low-density non-crystalline InGaZnO₄ (mass density 4.75 g/cm³), In atom (neighbours O at 2.10, 2.11, 2.14, 2.21 and 2.38 Å; nearest metal Zn at 2.75 Å; 5.88 Å from the defect) at an O vacancy holding one H (charge 0; as H on metal; the missing O was bonded to 2 In and 1 Ga; nearest metals Ga at 1.6 Å, In at 2.3 Å, In at 3.2 Å, Ga at 3.3 Å and In at 3.6 Å) / r2SCAN (remark: not checked against measurements; a learned potential made the glass; this method's Ga and In couplings were 30 to 70% too small in two measured radicals; the isotropic part lacks core polarization; this form is never the stable one in HSE06) / isotropic hyperfine constant A_iso of ¹¹⁵In: 117 MHz / smallest-magnitude principal value of the ¹¹⁵In hyperfine tensor: 113 MHz / principal ¹¹⁵In hyperfine coupling constant of intermediate magnitude: 114 MHz / ¹¹⁵In hyperfine interaction along the principal axis of strongest coupling: 124 MHz